crystal & space group & method & D(E) averaged from about 0.4 eV below to about 0.4 eV above EF [states/eV per atom] \\
\hline
rhombohedral PtZnO2 & R-3m & MS-B86bl & 0.622 \\
tetragonal AgCd5 & P4/mmm & r²SCAN & 0.344 \\